Simulation summary

With r²SCAN+U, we obtain for BaCu3Ni4(P2O7)4 [No. 3] a largest site-resolved magnetic moment of 1.75 μ_B, a μ_0M_s of 0.02 T and a ferromagnetic stabilization energy relative to the lowest competing magnetic order of -8 meV per magnetic atom. With r2SCAN, we obtain for TaFeGe [No. 216] a largest site-resolved magnetic moment of 1.33 μ_B, a μ_0M_s of 0.25 T, a magnitude of the spin polarization at the Fermi level of 100 % and a ferromagnetic stabilization energy relative to the lowest competing magnetic order of 40 meV per magnetic atom. Calculations on PdPtAu [No. 129] with r2SCAN (remark: the magnetic order is undecided) yield a largest site-resolved magnetic moment of 0.46 μ_B, a μ_0M_s of 0.17 T, a magnitude of the spin polarization at the Fermi level of 39 % and a ferromagnetic stabilization energy relative to the lowest competing magnetic order of 0.0 meV per magnetic atom. Calculations on GdZr6MoO16 [No. 97] with r2SCAN (remark: the magnetic order is undecided) yield a largest site-resolved magnetic moment of 6.88 μ_B, a μ_0M_s of 0.34 T and a ferromagnetic stabilization energy relative to the lowest competing magnetic order of -2 meV per magnetic atom.